Computed values

Q: What does r²SCAN+rVV10 give for an N atom (in C4H12HfN2; bonded to 2 C and Hf, and to Hf of the surface) of the adsorbed product of the step O-H* + O-Hf(NMe2)3* → (O)2Hf(NMe2)2* + HNMe2 (earlier: Hf(NMe2)4 binds at O-H and loses NMe2 as HNMe2) on hydroxylated monoclinic HfO2(-111), with 2.3 terminal OH and 2.3 bridging OH per nm² (coverage 0.76 per nm²) (remark: the product may have lower forms)?
A: The d_min(N–C) is 1.46 angstrom, the N-C bond length (max) is 1.47 angstrom, the nitrogen–hafnium bond length is 2.24 angstrom, the d(N–Hf_surf) is 2.32 angstrom and the z coordinate relative to the highest non-hydrogen atom of the slab without adsorbate is 0.7 angstrom.

Q: What does r2SCAN give for the asymmetric 48.2° grain boundary (5 -7 1)/(-1 -1 1) (Σ15) in fluorite CoSi2?
A: The maximum interstitial hole radius, hole centre to nearest atom centre is 2.33 angstrom.

Q: What does RPBE ΔSCF on r²SCAN+rVV10 geometries give for a surface Rh atom (bonded to 9 Rh, and to F of the adsorbate; level with the adsorbate-free surface's top heavy atom; one of 7 alike) beside the adsorbed product of the step MoF6 → MoF5* + F* on bare Rh(111) surface (at a coverage of 1.01/nm²) (remark: its lab check passed, but had no case like this; the product may have lower forms)?
A: The Fermi-referenced Rh 3d5/2 XPS binding energy calibrated to a single measured peak is 306.85 eV and the binding energy offset of the rhodium 3d5/2 photoemission peak from the substrate's own peak is -0.37 eV.

Q: What does ωB97M-V//ωB97X-D3(BJ) give for gaseous ZnMePh (name: methyl(phenyl)zinc) (remark: not checked against measurements)?
A: The vertical ionization energy is 8.89 eV and the IP_ad is 8.59 eV.

Q: What does ωB97M-V//ωB97X-D3(BJ) give for gaseous IrHF5?
A: The spin multiplicity of the ground state is 4.

Q: What does ωB97M-V/SMD//B3LYP-D4 give for the aqueous reaction Si(OH)2NH(SiH2NH) (ring cluster model of silicon nitride) + HF with Si–N cleavage at Si(OH)2-NH (microsolvated by 3 additional H2O, c(etchant) = 1 mol/L, direct path without an adduct) (remark: this method missed its lab check)?
A: The relative Gibbs energy of the pre-reactive complex (25 °C, separated reactants as zero) is 9.6 kJ mol⁻¹, the ΔG‡ relative to separated reactants (Si-F forming, Si-N breaking, 25 °C) is 20.8 kJ mol⁻¹ and the relative free energy of the product complex (PC) at 25 °C, with the sum of the isolated reactants set to zero is -107.0 kJ mol⁻¹.

Task: estimate the a mean-field microkinetic model on rev-vdW-DF2 (worse than guessing on published processes) result for thermal ALD of Ru on Ru(0001) from Ru(CH2CHCH2)2(cod), then O3 (doses: 10 Pa for 2 s then 100 Pa for 10 s, with 5 s purges, cod: 1,5-cyclooctadiene) (remark: this model missed its lab check; the model has no sink for the precursor's carbon, so any that stays limits growth; rests on which adsorbates are assumed to crowd each other; the precursor may go on decomposing, so the real window may end far lower; the film may be impure; near this end, the cycles swing, perhaps falsely, and their mean is taken).
Answer: T_min of the ALD window (scan range 50–400 °C) 375 °C

Q: What does transition-state theory on r²SCAN+rVV10 give for the reaction Ru(tmm)(CO)3 → Ru(tmm)(CO)2* + CO* (Ru(tmm)(CO)3 = tricarbonyl(trimethylenemethane)ruthenium) at a full inhibitor layer of benzenethiol (bound by PhSH → C6H5S* + ½ H2; 2.8 per nm²), less one molecule per cell, on TiN(100) (clean surface) (1.78 nm² supercell, gas pressure 10 Pa) (remark: not checked against measurements; a spectator ligand has slipped on or left its metal; an unconfirmed saddle; its electronic state is in doubt; with estimated vibrations)?
A: The activation energy for reaction out of the adsorbed state from the Arrhenius equation at 250 °C is 1.57 eV, the log10 of the frequency factor for reaction of the adsorbed molecule in s⁻¹ at 250 °C is 13.1, the log10(k/s⁻¹) from the adsorbed state at 250 °C is -2.0 and the log10(r_fwd / s⁻¹) per site at 250 °C, reverse reaction neglected is -7.1.

Task: estimate the HSE06 result for interstitial O in amorphous InGaZnO4 of low density (5.24 g/cm³) (at a site where it rests at charge 0 as a peroxide ion, with O bonded to In at 2.14 Å, In at 2.15 Å, and O bonded to Zn at 2.04 Å, In at 2.28 Å) (remark: a learned potential made the glass; not checked against measurements, and a related check on crystals missed; one site in one model; includes a lasting rearrangement of the glass).
Answer: charge-state transition level (0/−2) referenced to the VBM 1.28 eV

Q: What does rev-vdW-DF2 give for Mg substituting for one Co atom at a depth of 4.1 Å in Al/Co-terminated CoAl(110)?
A: The signed vertical distance of Mg above the clean slab's top atoms is -4.06 angstrom, the Mg offset from the lattice site is 0.08 angstrom, the minimum Mg–Al interatomic distance is 2.56 angstrom, the minimum Mg–Co interatomic distance is 2.78 angstrom, the Bader charge on Mg is 1.46 e and the maximum atomic displacement d_max in the host is 0.19 angstrom.

Q: What does LAK on r²SCAN geometries give for an H atom (neighbours Zn at 1.63 Å (which has 3 O), Zn at 1.67 Å (3 O); nearest O at 2.76 and 2.80 Å) at an O vacancy holding one H (charge +1; as H on metal; the missing O was bonded to 4 Zn; nearest metals Zn at 1.7 Å, Zn at 2.1 Å, Zn at 2.7 Å, Zn at 2.7 Å and Ga at 3.2 Å) in amorphous Ga-Zn-O with Ga:Zn = 1:5 (remark: such values missed their lab check, which had only other elements; a learned potential made the glass)?
A: The ²H C_Q is 0.052 MHz and the quadrupolar asymmetry parameter η_Q is 0.83.

Q: What does r²SCAN+rVV10 give for a cell of 16 MgO formula units in the NaCl structure with 1 Be substituting for Mg (film orientation: (001), biaxial strain: 0%, SG: R3m) (remark: not checked against measurements)?
A: The oxygen character of the valence-band-edge states is 0.98, the oxygen character of the conduction-band-edge states is 0.50, the magnesium character of the conduction-band-edge states is 0.43 and the beryllium character of the conduction-band-edge states is 0.07.

Task: estimate the HSE06 ΔSCF on r²SCAN geometries result for an O interstitial complexed with a Sn dopant on an In site (O_i–Sn_In) in bixbyite indium oxide (Ia-3) (charge -1, on the In site with 6 O at 2.13 to 2.23 Å, atom: In with 7 O at 2.15 to 2.52 Å, 2.2 Å from the defect) (remark: such values missed their lab check, which had only other elements).
Answer: In 3d binding energy shift with respect to the corresponding site in the pristine bulk -0.59 eV and In 3d BE shift referenced to the mean over In sites in the pristine host -0.58 eV

Task: estimate the ωB97M-V//ωB97X-D3(BJ) result for gaseous ReO2F (name: fluorodioxorhenium).
Answer: Re(5d) character of the hole left by vertical ionisation 62 %, Re(6s) character of the hole left by vertical ionisation 29 %, O(2p) character of the hole left by vertical ionisation 8 % and rms radius of the hole orbital for vertical ionization 1.3 angstrom

Task: estimate the rev-vdW-DF2//r²SCAN+rVV10 result for the reaction SiH2Cl2(g) → SiH2Cl* + Cl* (dissociative adsorption) at the two atoms of one dimer (bare Si and bare Si) on otherwise H-covered Si(001)-2×1, with one Sb atom just under the site (2.36 nm² cell) (remark: r2SCAN+rVV10 missed its lab check on barriers).
Answer: energy barrier measured from the adsorbed state 0.37 eV, saddle-point energy relative to the separated reactants -0.01 eV, reverse barrier height E_b,rev 1.43 eV and max(E_j − E_i) over all states i and later states j of the reaction path 0.37 eV

Task: estimate the r2SCAN result for W at the coincidence interface of Mo(110) with N-terminated wurtzite AlN(000-1) (one solute atom per 0.84 nm², matched at 6:5 surface cells, rotated by 19.5°, AlN strained by 1.4% and -0.6%) (remark: this method missed its lab check; an idealized interface, with no sites tried inside the AlN).
Answer: Rice-Wang change in cleavage work per impurity atom (negative when embrittling), impurity left on the Mo side of the cleaved interface 0.02 eV and ΔW_sep per unit area, solute staying with the Mo slab on separation 0.00 J/m2

Q: What does CCSD(T)//ωB97X-D3(BJ) give for the SiFBrI⁻ + Cl dissociation channel of electron attachment to an isolated SiFClBrI molecule (remark: not checked against measurements)?
A: The thermochemical onset at 0 K is 1.56 eV.

Q: What does PBEsol give for the Σ17 (410)[001] symmetric tilt grain boundary in rock-salt TiC (remark: not checked against measurements)?
A: The σ_GB (grain boundary energy) is 2.646 J/m2.

Q: What does r²SCAN+rVV10 give for a surface Al atom (bonded to 6 Ru and 2 Al, and to Nb of the adsorbate; 0.3 Å below the adsorbate-free surface's top heavy atom) beside intact adsorbed NbCl5 on bare RuAl(110) (coverage 1.00 per nm²) (remark: at best metastable, as a reacted form is lower)?
A: The d_min(Al–Ru) is 2.40 angstrom, the Al-Ru bond length (max) is 2.58 angstrom, the d(Al–Al) is 2.75 angstrom and the bond length between surface Al and adsorbate Nb is 2.62 angstrom.

Q: What does scalar-relativistic ωB97M-V give for the He + He system (two neutral atoms in free space) (lowest state found, referenced to the free atoms) (remark: the same calculation in r2SCAN missed its lab check on noble gases' repulsion below 80 eV)?
A: The potential energy of interaction with the atoms 1.2 Å apart is 1.759 eV, the potential energy of interaction with the atoms 1.3 Å apart is 1.160 eV, the potential energy of interaction with the atoms 1.4 Å apart is 0.760 eV, the potential energy of interaction with the atoms 1.5 Å apart is 0.495 eV, the potential energy of interaction with the atoms 1.6 Å apart is 0.319 eV and the potential energy of interaction with the atoms 1.8 Å apart is 0.130 eV.

Task: estimate the PBEsol result for vanadium (V, which isn't a vacancy) on Al's site in B2 NiAl (Pm-3m) (remark: not checked against measurements).
Answer: trace of the relaxation volume tensor 0.6 Å^3, slope of the defect formation energy versus biaxial strain in the (001) plane (tensile positive) -5 meV/% and ∂E_form/∂ε for [100] uniaxial loading with free lateral relaxation, tensile strain positive -1 meV/%

Task: estimate the HSE06 result for Na in an interstitial position (Na_i) in zinc-blende gallium phosphide (F-43m) (remark: a lower state may be missing; this method missed its lab check).
Answer: q_max (stable charge states) 1 e and lowest stable charge state q 0.00 e

Task: estimate the RPBE//rev-vdW-DF2 result for COOH* → CO* + OH* on Mo(321).
Answer: activation energy (E_a) relative to the adsorbed reactant state 0.75 eV

Q: What does transition-state theory on rev-vdW-DF2//r²SCAN+rVV10 give for MoCl5 adsorbed on a full inhibitor layer of butanethiol (bound by BuSH + OH* → C4H9S* + H2O; 4.1 per nm²), less one molecule per cell, on amorphous WO3 with 4.1 OH per nm² (a model of tungsten's native oxide) (1.46 nm² cell, gas at 10 Pa) (remark: not checked against measurements; one patch of a glass that a learned potential made; with estimated vibrations)?
A: The base-10 logarithm of the equilibrium fractional coverage of the intact adsorbate at 400 °C, without reactions is -4.9.